The (10-10) surface of Be2Cr (space group P63/mmc) (10.9 Å film) was studied in LDA (remark: doubtful), where its electronic DOS in a window of about ±0.2 eV centered on the Fermi energy equals 0.502 states/eV per atom.
Within PBEsol, the (11-20) surface of FePt (space group R-3m) (6.7 Å film) is found to have an electronic DOS in a window of about ±0.2 eV centered on the Fermi energy of 1.018 states/eV per atom, a spin polarisation near the Fermi level of -46.09 % and a maximum atom-resolved spin moment of 3.052 μ_B.
Within LDA, the (11-20) surface of Zr2AlC MAX phase (space group P63/mmc) (8.2 Å film) is found to have an electronic DOS in a window of about ±0.2 eV centered on the Fermi energy of 0.745 states/eV per atom.
Within PBE, CuSe (space group P63/mmc) is found to have an electronic DOS in a window of about ±0.2 eV centered on the Fermi energy of 0.648 states/eV per atom.
Within PBEsol, a (110)-oriented surface of orthorhombic MoWN (space group Imma) (slab thickness = 4.5 Å) is found to have an electronic DOS in a window of about ±0.2 eV centered on the Fermi energy of 0.938 states/eV per atom.
A (001)-oriented film of Co (roughly 10 Å in thickness, outermost Co sites occupied by Pt) was studied in LDA (remark: doubtful), where its electronic DOS in a window of about ±0.2 eV centered on the Fermi energy equals 1.211 states/eV per atom, its spin polarisation near the Fermi level equals -59.36 % and its maximum atom-resolved spin moment equals 1.734 μ_B.
Within r²SCAN, a (110)-oriented surface of tetragonal Ru2NbTi (space group P4/mmm) (slab thickness = 8.6 Å) (remark: doubtful) is found to have an electronic DOS in a window of about ±0.2 eV centered on the Fermi energy of 0.709 states/eV per atom.
A (110)-oriented surface of monoclinic MoTi (space group C2/m) (slab thickness = 6.9 Å) was studied in LDA, where its electronic DOS in a window of about ±0.2 eV centered on the Fermi energy equals 1.199 states/eV per atom.
A (001)-oriented surface of tetragonal AgHf2 (space group I4/mmm) (slab thickness = 11.8 Å) was studied in PBEsol, where its electronic DOS in a window of about ±0.2 eV centered on the Fermi energy equals 1.435 states/eV per atom.
Within PBEsol+SOC, the (001) surface of rock-salt InAs (space group Fm-3m) (16.9 Å film) is found to have an electronic DOS in a window of about ±0.2 eV centered on the Fermi energy of 0.571 states/eV per atom.
A (010)-oriented surface of monoclinic NiFeB2 (space group P21/m) (slab thickness = 9.1 Å) was studied in PBEsol (remark: doubtful), where its electronic DOS in a window of about ±0.2 eV centered on the Fermi energy equals 0.452 states/eV per atom.
Within PBE, the (001) surface of C54 TiSi2 (space group Fddd) (17.0 Å film) is found to have an electronic DOS in a window of about ±0.2 eV centered on the Fermi energy of 0.484 states/eV per atom.
Within WC, a (110) film of KHg2 (about 9 Å thick, with Au for the outermost Hg) is found to have an electronic DOS in a window of about ±0.2 eV centered on the Fermi energy of 0.336 states/eV per atom.
A sheet of WMoTe4 (space group Pmn21) (2 layers) was studied in r2SCAN+rVV10, where its electronic DOS in a window of about ±0.2 eV centered on the Fermi energy equals 0.161 states/eV per atom.
Within PBE, a (11-20)-oriented surface of hexagonal MoZrN2 (space group P-6m2) (slab thickness = 6.0 Å) is found to have an electronic DOS in a window of about ±0.2 eV centered on the Fermi energy of 0.885 states/eV per atom.
Within PBEsol, the (10-10) surface of hexagonal Pd2Ge (space group P-62m) (17.3 Å film) is found to have an electronic DOS in a window of about ±0.2 eV centered on the Fermi energy of 0.265 states/eV per atom.
A nanosheet of monoclinic TaZr3Se8 (space group P2/m) (number of layers: 2) was studied in optB86b-vdW, where its electronic DOS in a window of about ±0.2 eV centered on the Fermi energy equals 0.312 states/eV per atom.
Within r²SCAN, a (100)-oriented surface of monoclinic MoW2 (space group C2/m) (slab thickness = 9.5 Å) is found to have an electronic DOS in a window of about ±0.2 eV centered on the Fermi energy of 0.969 states/eV per atom.
A (100)-oriented surface of MnP-type RhGe (slab thickness = 8.5 Å) was studied in r²SCAN, where its electronic DOS in a window of about ±0.2 eV centered on the Fermi energy equals 0.617 states/eV per atom.
The (11-20) surface of MgY2C2 (space group P-6m2) (5.6 Å film) was studied in r²SCAN, where its electronic DOS in a window of about ±0.2 eV centered on the Fermi energy equals 0.495 states/eV per atom.
Within PBE, a (0001)-oriented surface of δ-Al3Ni2 (slab thickness = 9.8 Å) is found to have an electronic DOS in a window of about ±0.2 eV centered on the Fermi energy of 0.253 states/eV per atom.
Within PBE, the (10-10) surface of δ-AuSn (space group P63/mmc) (3.8 Å film) is found to have an electronic DOS in a window of about ±0.2 eV centered on the Fermi energy of 0.680 states/eV per atom.
A (100)-oriented surface of tetragonal Cu2YGe2 (space group I4/mmm) (slab thickness = 8.0 Å) was studied in r²SCAN, where its electronic DOS in a window of about ±0.2 eV centered on the Fermi energy equals 0.434 states/eV per atom.
Within PBEsol, a (001)-oriented surface of C38-type AlMnGe (slab thickness = 11.7 Å) is found to have an electronic DOS in a window of about ±0.2 eV centered on the Fermi energy of 0.517 states/eV per atom, a spin polarisation near the Fermi level of -8.16 % and a maximum atom-resolved spin moment of 1.969 μ_B.